[r²SCAN+rVV10] LaMgI₅ (#63): ΔHf = -1.52 eV atom⁻¹
[r²SCAN+rVV10] β-TaON (P21/c): ΔHf = -2.24 eV atom⁻¹
[r²SCAN+U] Mn(BF₄)F (#15): ΔHf = -3.03 eV atom⁻¹
[r²SCAN+U+rVV10] VBr3 (P-1): ΔHf = -1.05 eV atom⁻¹; vs lab value: VBr3 (BiI3 type, R-3): formation enthalpy = -447 kJ/mol, or -1.16 eV/atom
[HSE06] Gd₁₅Cu₁₆ScO₄₈ (#146): ΔHf = -1.94 eV atom⁻¹
[r²SCAN+rVV10] Bi4HgSe7 (C2/m): ΔHf = -0.39 eV atom⁻¹
[HSEsol] Pb15SnTe16 (Im-3m): ΔHf = -0.43 eV atom⁻¹
[r²SCAN] La₃Mo₄O₁₆F (#2): ΔHf = -2.83 eV atom⁻¹
[r²SCAN+rVV10] half-Heusler ZrRhSb: ΔHf = -1.13 eV atom⁻¹
[revTPSS] Co₄Pd₃ (#139): ΔHf = 0.03 eV atom⁻¹
[r²SCAN+rVV10] Cu2MgSiSe4 (Pmn21): ΔHf = -0.63 eV atom⁻¹
[r²SCAN] CeIr₃ (#166): ΔHf = -0.66 eV atom⁻¹
[r²SCANh] BaAu₂S₂ (#141): ΔHf = -1.14 eV atom⁻¹
[r²SCAN] beta-NaFeO2-type cadmium germanium nitride: ΔHf = -0.09 eV atom⁻¹
[r²SCAN] LaMgAg (#189): ΔHf = -0.27 eV atom⁻¹
[r²SCAN+rVV10] Sr₅Sn₂Bi (#140): ΔHf = -0.89 eV atom⁻¹
[r²SCAN] orthorhombic MnNiSi: ΔHf = -0.53 eV atom⁻¹
[r²SCAN] Hf₆CoGa₂ (#189): ΔHf = -0.39 eV atom⁻¹
[r²SCAN] Ca₂CeO₄ (#55): ΔHf = -3.39 eV atom⁻¹
[HSE06+D3] Cu2CdGeTe3S (Cm): ΔHf = -0.27 eV atom⁻¹
[r²SCAN] YTi₇Nb₈C₁₆ (#2): ΔHf = -0.77 eV atom⁻¹
[r²SCAN+rVV10] Sc5SiS4 (I4/m): ΔHf = -1.91 eV atom⁻¹
[r²SCAN+rVV10] Ga₂SiTe (#122): ΔHf = -0.18 eV atom⁻¹
[r²SCANh] Na₁₅Ba₁₂RhAs₁₆ (#8): ΔHf = -0.97 eV atom⁻¹
[r²SCAN] spinel ZnCo₂S₄: ΔHf = -0.65 eV atom⁻¹
[r²SCAN] FeCo2Sn3 (Pmma): ΔHf = 0.07 eV atom⁻¹
[r²SCAN] Rh₂SnBi (#187): ΔHf = -0.34 eV atom⁻¹
[r²SCAN] CrAl₇ (#225), ISPIN = 1: ΔHf = 0.08 eV atom⁻¹; vs lab value: CrAl7 (C2/m): formation enthalpy = -22.4 kcal/mol (298 K)
[r²SCAN] In₂SeS₂ (#109): ΔHf = -0.70 eV atom⁻¹
[r²SCAN] Sr₄Nb₅O₁₅ (#12): ΔHf = -3.14 eV atom⁻¹
[r²SCAN] Fe₅B₆ (#65), ISPIN = 1: ΔHf = -0.03 eV atom⁻¹
[r²SCAN+rVV10] In₃₁VTe₁₆S₃₂ (#8): ΔHf = -0.62 eV atom⁻¹